Formula; Symmetry; System; Method; Remark; Result
vapor-phase elimination of atomic I from SeI4 to give SeI3; -; -; CCSD(T)//ωB97X-D3(BJ); not checked against measurements; bond dissociation energy at 0 K 0.55 eV
bixbyite indium oxide; Ia-3, no. 206; gallium at the indium position, RTA solution at 300 K, 1×10²⁰ uncharged defects per cm³ on S6 indium positions; r2SCAN + T-matrix and Boltzmann transport; this method missed its lab check; "phonon frequency (below which 50% of the heat is carried) 1.5 THz; phonon mean free path (below which 50% of the heat is carried) 120 nm"
amorphous HfO2 with 6.7 OH per nm²; -; "bis(ethylcyclopentadienyl)ruthenium adsorbed on a full inhibitor layer of butanethiol (bound by BuSH + OH* → C4H9S* + H2O; 3.3 per nm²), less one molecule per cell,, 1.19 nm² cell"; optB88-vdW//r2SCAN+rVV10; "not checked against measurements; one patch of a glass that a learned potential made"; molecular adsorption energy (negative if bound) -1.34 eV
anti-rutile dititanium nitride; -; (101) surface orientation, in-plane transport direction orthogonal to [010], no grain boundaries, purely diffuse surface scattering; r2SCAN + a Boltzmann size-effect model; "not checked against measurements; its bulk resistivity comes from a calculation that missed its lab check"; "square-wire resistivity at 295 K (5 nm wide) 66.4 μΩ cm; square-wire resistivity at 295 K (10 nm wide) 47.7 μΩ cm; square-wire resistivity at 295 K (20 nm wide) 38.7 μΩ cm"
gaseous butylamine (BuNH2); -; "C atom (bonded to 2 H and 2 C; C-C 1.52 to 1.53 Å), isolated molecule"; RPBE ΔSCF on r2SCAN+rVV10 geometries; -; "core-level C 1s binding energy (from the vacuum level, calibrated to one measured line) 290.35 eV; core-level C 1s binding-energy shift (relative to C bonded to 4 H in gaseous CH4) -0.49 eV"
titanium disilicide (TiSi2); Fddd, no. 70; rhodium at the silicon position; optB86b-vdW on r2SCAN geometries; not checked against measurements; solution energy (against bulk Rh and bulk Si) 0.92 eV
AlSb; F-43m; B on Sb's site, charge -2, no free-carrier scattering, 1e20 defects/cm³; r2SCAN + T-matrix and Boltzmann transport; this method missed its lab check on dopants that give free carriers; "mean phonon-defect scattering rate from the mass change alone (0.5 THz) 0.052 ns⁻¹; mean phonon-defect scattering rate from the mass change alone (1 THz) 0.83 ns⁻¹; mean phonon-defect scattering rate from the mass change alone (1.5 THz) 4.8 ns⁻¹; mean phonon-defect scattering rate from the mass change alone (2 THz) 18 ns⁻¹; mean phonon-defect scattering rate from the mass change alone (3 THz) 78 ns⁻¹"
gaseous ZrEtCl; -; name: chloro(ethyl)zirconium; r2SCAN-D4//ωB97X-D3(BJ); not checked against measurements; anion vertical detachment energy 0.84 eV
trimethylindium adsorbed on clean NiAl(110); -; coverage 1.08 per nm², reacted: split into InC2H6 (on Al and Ni) and CH3 (on Al and Ni), 1 In-C bond opened; r2SCAN+rVV10; this method missed its lab check; reactive adsorption energy from the gas (negative if exothermic) -1.89 eV
gaseous AlCl2(NSi2H6); -; name: dichloro(disilylamido)aluminium; B2GP-PLYP-D3(BJ)//ωB97X-D3(BJ); not checked against measurements; "adiabatic ionization energy 9.48 eV; adiabatic electron affinity 1.13 eV; anion vertical detachment energy 2.47 eV"
the gas-phase protolysis Ni(tmeda)Cl2 + HCOOH → Ni(tmeda)(HCOO)Cl + HCl; -; tmeda: tetramethylethylenediamine; transition-state theory with Eckart tunneling on ωB97M-V//ωB97X-D3(BJ); this method missed its lab check on rates; "log10 of the reaction probability per collision (100 °C, high-pressure limit) -7.1; log10 of the reaction probability per collision (200 °C, high-pressure limit) -6.9; log10 of the reaction probability per collision (300 °C, high-pressure limit) -6.7; log10 of the reaction probability per collision (400 °C, high-pressure limit) -6.6"
amorphous Si3N4 with surface densities of 4.3 NH2 and 4.3 NH per nm²; -; "reaction N-H* + HfCp(NMe2)3 → N-Hf(C5H5)(NMe2)2* + HNMe2 (HfCp(NMe2)3 = (cyclopentadienyl)tris(dimethylamido)hafnium) at a full inhibitor layer of pivalic acid (bound by tBuCOOH + NH2* → C5H9O2* + NH3; 3.4 per nm²), 1.16 nm² supercell, gas pressure 10 Pa"; transition-state theory on r2SCAN+rVV10; "not checked against measurements; from a constrained structure, not a true saddle; its edge-sharing tetrahedra may be unusually reactive; one patch of a glass that a learned potential made; the final products' energy is unknown; the slab has a lower form; with estimated vibrations"; "log10 of the net rate per site in s⁻¹, ignoring competing reactions (150 °C) -117.1; log10 of the net rate per site in s⁻¹, ignoring competing reactions (250 °C) -95.6; log10 of the net rate per site in s⁻¹, ignoring competing reactions (350 °C) -80.9"